First-principles data

compound	symmetry	system	method	volume [Å³ per atom]
L12 Ni3Pd	-	-	LAK	12.6
ZrTiS4	P-3m1	-1.5% biaxial strain in the (0001) plane	r2SCAN+D3(BJ)	20.4
SrZnC2O6	R-3	-	HSE06 hybrid DFT	11.7
Sn2Ge9C	P3m1	-	HSE06 hybrid DFT	23.0